crystal & symmetry & functional & result \\
\hline
MoMgNaF6 & P-31c, #163 & r2SCAN+U & separation of the two highest valence bands in the VBM spin channel 0.00 eV; absolute energy difference between the majority- and minority-spin VBMs 2.89 eV \\
CuSeO4 & P-1, #2 & r²SCAN & separation of the two highest valence bands in the VBM spin channel 0.02 eV \\
PtF5 & C2/c & r2SCAN+rVV10 & separation of the two highest valence bands in the VBM spin channel 0.05 eV \\
CmTlPo2 & R-3m, #166 & r2SCAN+rVV10 & separation of the two highest valence bands in the VBM spin channel 0.61 eV \\
KFeS2O8 & P-3, #147 & r2SCAN+U & separation of the two highest valence bands in the VBM spin channel 0.00 eV \\
CuBi2O4 & I4/mmm, #139 & r²SCAN & separation of the two highest valence bands in the VBM spin channel 0.02 eV \\
ThCe3K3Se8 & R-3m, #166 & r2SCAN+rVV10 & separation of the two highest valence bands in the VBM spin channel 0.00 eV; absolute energy difference between the majority- and minority-spin VBMs 0.03 eV \\
VCa3I8 & R-3m, #166 & r2SCAN+U+rVV10 & separation of the two highest valence bands in the VBM spin channel 0.00 eV \\
Cr3AlNa4O8 & R-3m, #166 & r2SCAN+U & separation of the two highest valence bands in the VBM spin channel 0.03 eV \\
RbCrIO6 & C2 & r²SCAN & separation of the two highest valence bands in the VBM spin channel 0.23 eV \\
CoCu2GeSe4 & I-4, #82 & r²SCAN & separation of the two highest valence bands in the VBM spin channel 0.23 eV \\
FeGeOS & P212121, #19 & r²SCAN & separation of the two highest valence bands in the VBM spin channel 0.10 eV \\